Compound	Symmetry	System	Method	Remark	Result
gas-phase dissociation Cu(acac)(CNMe) → Cu(CNMe) + acac	-	CNMe: methyl isocyanide, acac: acetylacetonato	r2SCAN-D4//ωB97X-D3(BJ)	not checked against measurements	dissociation energy at 0 K 4.54 eV
m-HfO$_2$	-	interstitial Ta atom (Ta$_{\mathrm{i}}$), charge 0, spin 1/2, about C1 symmetry, nucleus: Hf with 7 O at 2.03 to 2.26 Å, 5.19 Å from the atom with the most spin	DD-PBE0 on HSE06 geometries	-	integrated spin magnetization in the atom's Voronoi volume 0.006 electrons
freestanding anatase-phase (I41/amd) TiO$_2$ nanosheet with (112) faces and 6 cation layers	-	adsorbate density 2 H$_2$O/29 Å² on each face	r2SCAN on r2SCAN+rVV10 geometries	not checked against measurements; sensitive to the arrangement of H	magnitude of the vacuum-level step across the film 0.01 eV
C	Fd-3m	S substituting for C at the (111) coherent twin boundary, in the q = 0 charge state	HSE06 on r2SCAN geometries	not checked against measurements	segregation energy at the site closest to the fault plane (negative = bound) -0.348 eV
antipolar Pbca phase of Hf$_{0.5}$Zr$_{0.5}$O$_2$ with 18.8% Ti substitution on the cation sublattice	-	fully relaxed, single Hf$_{13}$Zr$_{13}$Ti$_6$O$_{64}$ SQS	HSE06 on r2SCAN+rVV10 geometries	not checked against measurements	offset of the highest occupied level from that of the polar Pca2_1 phase, aligned at the anions -0.08 eV; lowest unoccupied level relative to that of the polar Pca21 phase, aligned at the anions -0.18 eV
bare (-111) surface of monoclinic ZrO$_2$	-	top Zr atom (originally bonded to 6 O) carrying 1 CF3COO (the surface has 1 H on its O atoms), surface area of 1.33 nm² per cell	r2SCAN+rVV10	-	Zr Bader charge 2.72 e; overall QTAIM (Bader) charge of the ligands -0.78 e; outward displacement Δz of the zirconium atom 0.04 angstrom; minimum Zr-surface bond length 2.08 angstrom; N$_b$(Zr–surface), remaining 6
amorphous InGaZnO4 (cooled at 270 K/ps)	-	O atom (bonded to 1 In and 2 Ga; 2.68 Å from the defect) at an O vacancy (charge 0; the missing O was bonded to 1 In, 2 Ga and 1 Zn; nearest metals Ga at 1.5 Å, Zn at 1.7 Å, Ga at 2.4 Å, In at 2.5 Å and In at 3.5 Å)	LAK on r2SCAN geometries	such values missed their lab check; a learned potential made the glass	C_Q (e²qQ/h) of ¹⁷O -5.13 MHz
gaseous Mo(OSi(NH2)3)F5	-	-	ωB97X-D3(BJ)	-	net dipole moment 6.13 D
Mo(110) under a methylated silica monolayer that faces it with 4 methyl groups per Si8O12 cell	-	a model of a low-k dielectric	RPA	not checked against measurements; an idealized interface; sensitive to the k-points	work of adhesion, W$_{ad}$ 0.103 J/m^2
amorphous In-Ga-Zn-O (In:Ga:Zn = 4:2:3)	-	Zn atom (bonded to 5 O; to 4 O without the defect; 2.02 Å from the defect) at an O vacancy (charge +2; the missing O was bonded to 2 In and 1 Zn; nearest metals Zn at 2.0 Å, In at 2.4 Å, In at 2.6 Å, In at 3.1 Å and Zn at 3.1 Å)	HSE06 on r2SCAN geometries	such values missed their lab check; a learned potential made the glass	⁶⁷Zn quadrupole coupling C_Q (eQV_zz/h) 23.7 MHz
bixbyite In$_2$O$_3$	-	Al-for-In substitution (AlIn), charge +1, spin 1/2, on the In site with 6 O at a mean 2.19 Å, about C2 symmetry, nucleus: Al with 6 O at 1.93 to 2.00 Å, part of the defect, 1.93 Å from the atom with the most spin	r2SCAN on HSE06 geometries	-	integrated spin magnetization in the atom's Voronoi volume -0.011 electrons
rhombohedral YOF	R-3m	H-for-O substitution (HO)	r²SCAN	may be far off, from a poor partition	net atomic charge of H from Bader analysis, defect charge state +1 -0.70 e; net atomic charge of H from Bader analysis, defect charge state -1 -0.69 e
surface fragment Al(Me-amd)(CH$_3$)$_2$ on the Al/Sc-terminated (111) face of Al$_3$Sc	-	Me-amd: N,N'-dimethylacetamidinate	rev-vdW-DF2	this method missed its lab check on binding energies	Gibbs free energy change on adsorption (harmonic) at 200 °C and 10 Pa 0.36 eV; Gibbs free energy change on adsorption (harmonic) at 300 °C and 10 Pa 0.69 eV; Gibbs free energy change on adsorption (harmonic) at 400 °C and 10 Pa 1.03 eV
gaseous Cu(acac)(NH3)⁻	-	doublet, in loosely held pieces, anion of: (acetylacetonato)(ammine)copper	ωB97X-D3(BJ)	the ion is at best metastable	closest Cu-O distance 2.116 angstrom; copper–nitrogen distance 3.367 angstrom
gas-phase reaction Cu(Me-amd)2 + H2O → Cu(OH)(Me-amd) + HMe-amd	-	Me-amd: N,N'-dimethylacetamidinato	PBE0-D3(BJ)	-	absolute wavenumber of the transition state's imaginary normal mode 92 cm⁻¹; d(O-H) of the breaking bond in the transition state 0.998 angstrom; d(Cu-N) of the breaking bond in the transition state 2.464 angstrom; forming N-H bond length in the transition state 1.733 angstrom; forming Cu-O bond length in the transition state 2.342 angstrom
gas-phase reaction ScMe3 + H2O → ScMe2(OH) + CH4	-	-	ωB97M(2)//PBE0-D3(BJ)	not checked against measurements; the reactants first form a complex; the barrier from the reactants' complex may be much higher	enthalpy of activation at 298 K (one step, relative to separated reactants) -94.0 kJ/mol